an H interstitial near the interface of pseudomorphic Al$_{0.5}$Ga$_{0.5}$N with GaN(0001) (depth 6.3 Å in Al$_{0.5}$Ga$_{0.5}$N from interface 1, GaN Ga-face (0001) contacting Al$_{0.5}$Ga$_{0.5}$N, coordination 1 Ga + 1 N (q = +1) and 2 Al + 1 Ga (q = -1)) was studied in r2SCAN (remark: one site in one model; shallow levels aren't counted; its depth differs with its charge), where its lowest-energy charge state with the Fermi level at the GaN valence band edge equals 1 e and its charge state with the lowest formation energy for E$_{F}$ at the CBM of GaN equals -1 e. A Zn atom (neighbours O at 1.91, 1.92, 2.00 and 2.03 Å; nearest metal Ga at 2.77 Å; 3.78 Å from the defect) at interstitial H (charge +1; as a hydroxyl; nearest metals Ga at 2.3 Å, In at 2.7 Å, In at 2.7 Å, In at 2.9 Å and In at 2.9 Å) in amorphous In-Ga-Zn oxide (In:Ga:Zn = 3:1:2) was studied in r2SCAN (remark: not checked against measurements; a learned potential made the glass; includes a lasting rearrangement of the glass; without the cell's charged background, about 0.2 eV higher per unit of positive charge; with the core hole its sign may differ), where its initial-state Zn 1s core-level shift (CLS) from the mean Zn binding energy in the defect-free film equals -0.02 eV and its Zn 1s binding energy shift without final-state effects, relative to the same atom in the absence of the defect equals 0.36 eV. Within HSE06, Si on Hf's site next to W on Hf's site in monoclinic HfO2 in P21/c (net spin 1 μB at charge -1 and 2 μB at charge -2, in a metastable form at charge -2) (remark: may be a broken-symmetry spin state; the host also self-traps holes; such energies were too low in their lab check) is found to have an E$_{em}$^vert (h⁺ capture, initial q = -2) of 3.85 eV. Ru on Zr's site in monoclinic ZrO2 in P21/c (charge +1, spin 3/2, about C1 symmetry, nucleus: O with 1 Ru at 1.93 Å and 2 Zr at 2.12 Å, 1.93 Å from the atom with the most spin) was studied in HSE06, where its a$_{iso}$(¹⁷O) equals -3.59 MHz, its electron–nuclear dipolar coupling constant T for ¹⁷O (A∥ = A$_{iso}$ + 2T) equals -4.35 MHz, its nuclear quadrupole coupling constant of ¹⁷O equals -4.78 MHz, its η equals 0.29, its N↑ − N↓ in the atom's Voronoi cell equals 0.092 electrons and its atomic s spin population ρ$_{s}$ (PAW sphere) equals 0.002 electrons.